HSE06 predicts that the strontium–nitrogen complex ($\mathrm{Sr_{Hf}}$–$\mathrm{N_{O}}$) in o-HfO$_{2}$ (space group Pca2$_{1}$) (in its lowest form at each charge) (remark: not checked against measurements) has a lowest principal value of the elastic dipole (positive if it expands the crystal) (charge -1, Fermi level at the valence band top) of 12.8 eV, a middle principal value of the elastic dipole (positive if it expands the crystal) (charge -1, Fermi level at the valence band top) of 20.3 eV and a highest principal value of the elastic dipole (positive if it expands the crystal) (charge -1, Fermi level at the valence band top) of 24.0 eV.
r2SCAN gives the vacancy–antimony complex ($\mathrm{V_{Ge}}$–$\mathrm{Sb_{Ge}}$) in diamond-cubic Ge (space group Fd-3m) (in its lowest form at each charge) a lowest principal value of the elastic dipole (positive if it expands the crystal) (charge -2, Fermi level at the valence band top) of -8.8 eV, a middle principal value of the elastic dipole (positive if it expands the crystal) (charge -2, Fermi level at the valence band top) of -2.2 eV and a highest principal value of the elastic dipole (positive if it expands the crystal) (charge -2, Fermi level at the valence band top) of -0.7 eV.
DD-r²SCAN gives the vacancy–beryllium complex ($\mathrm{V_{N}}$–$\mathrm{Be_{B}}$) in zinc blende BN (in its lowest form at each charge) (remark: not checked against measurements) a lowest principal value of the elastic dipole (positive if it expands the crystal) (charge 0) of -1.6 eV, a middle principal value of the elastic dipole (positive if it expands the crystal) (charge 0) of 2.6 eV and a highest principal value of the elastic dipole (positive if it expands the crystal) (charge 0) of 2.6 eV.
HSE06 gives the lithium–boron complex ($\mathrm{Li_{i}}$–$\mathrm{B_{Si}}$) in low quartz (SiO$_{2}$) (in its lowest form at each charge) (remark: not checked against measurements) a lowest principal value of the elastic dipole (positive if it expands the crystal) (charge 0) of -4.3 eV, a middle principal value of the elastic dipole (positive if it expands the crystal) (charge 0) of -2.2 eV and a highest principal value of the elastic dipole (positive if it expands the crystal) (charge 0) of 0.0 eV.
r2SCAN gives the fluorine–sulfur complex ($\mathrm{F_{i}}$–$\mathrm{S_{C}}$) in 4H-SiC (in its lowest form at each charge) (remark: not checked against measurements) a lowest principal value of the elastic dipole (positive if it expands the crystal) (charge 0) of 24.9 eV, a middle principal value of the elastic dipole (positive if it expands the crystal) (charge 0) of 25.3 eV and a highest principal value of the elastic dipole (positive if it expands the crystal) (charge 0) of 26.1 eV.
HSE06 gives cadmium replacing tin ($\mathrm{Cd_{Sn}}$) in rutile SnO$_{2}$ (in its lowest form at each charge) (remark: not checked against measurements) a lowest principal value of the elastic dipole (positive if it expands the crystal) (charge -2, Fermi level at the valence band top) of 10.6 eV, a middle principal value of the elastic dipole (positive if it expands the crystal) (charge -2, Fermi level at the valence band top) of 16.2 eV and a highest principal value of the elastic dipole (positive if it expands the crystal) (charge -2, Fermi level at the valence band top) of 17.4 eV.
HSE06 predicts that Ge on Al's site next to Si on Al's site in alpha-Al2O3 (space group R-3c) (in its lowest form at each charge) (remark: not checked against measurements) has a lowest principal value of the elastic dipole (positive if it expands the crystal) (charge -2, Fermi level at the valence band top) of 23.1 eV, a middle principal value of the elastic dipole (positive if it expands the crystal) (charge -2, Fermi level at the valence band top) of 47.2 eV and a highest principal value of the elastic dipole (positive if it expands the crystal) (charge -2, Fermi level at the valence band top) of 47.2 eV.
r2SCAN predicts that N on O's site next to Y on Zr's site in monoclinic ZrO2 (space group P21/c) (in its lowest form at each charge) (remark: not checked against measurements) has a lowest principal value of the elastic dipole (positive if it expands the crystal) (charge +4, Fermi level at the valence band top) of 11.7 eV, a middle principal value of the elastic dipole (positive if it expands the crystal) (charge +4, Fermi level at the valence band top) of 24.8 eV and a highest principal value of the elastic dipole (positive if it expands the crystal) (charge +4, Fermi level at the valence band top) of 25.7 eV.
r2SCAN predicts that the zirconium–yttrium complex ($\mathrm{Zr_{Al}}$–$\mathrm{Y_{Al}}$) in wurtzite AlN (space group P6$_{3}$mc) (in its lowest form at each charge) (remark: not checked against measurements) has a lowest principal value of the elastic dipole (positive if it expands the crystal) (charge -1, Fermi level at the valence band top) of 12.6 eV, a middle principal value of the elastic dipole (positive if it expands the crystal) (charge -1, Fermi level at the valence band top) of 40.3 eV and a highest principal value of the elastic dipole (positive if it expands the crystal) (charge -1, Fermi level at the valence band top) of 41.7 eV.
DD-r²SCAN gives the vacancy–silicon complex ($\mathrm{V_{Ga}}$–$\mathrm{Si_{Ga}}$) in alpha-GaN (in its lowest form at each charge) (remark: the spin is unsure; not checked against measurements) a lowest principal value of the elastic dipole (positive if it expands the crystal) (charge 0) of -5.3 eV, a middle principal value of the elastic dipole (positive if it expands the crystal) (charge 0) of -4.3 eV and a highest principal value of the elastic dipole (positive if it expands the crystal) (charge 0) of -0.3 eV.
HSE06 gives Mo on Ga's site in zinc-blende GaP (space group F-43m) (in its lowest form at each charge) (remark: not checked against measurements) a lowest principal value of the elastic dipole (positive if it expands the crystal) (charge 0) of 0.6 eV, a middle principal value of the elastic dipole (positive if it expands the crystal) (charge 0) of 0.6 eV and a highest principal value of the elastic dipole (positive if it expands the crystal) (charge 0) of 2.0 eV.
HSE06 predicts that the platinum–carbon complex ($\mathrm{Pt_{Si}}$–$\mathrm{C_{Si}}$) in diamond cubic Si (in its lowest form at each charge) has a lowest principal value of the elastic dipole (positive if it expands the crystal) (charge -1, Fermi level at the valence band top) of -25.6 eV, a middle principal value of the elastic dipole (positive if it expands the crystal) (charge -1, Fermi level at the valence band top) of -18.4 eV and a highest principal value of the elastic dipole (positive if it expands the crystal) (charge -1, Fermi level at the valence band top) of -7.4 eV.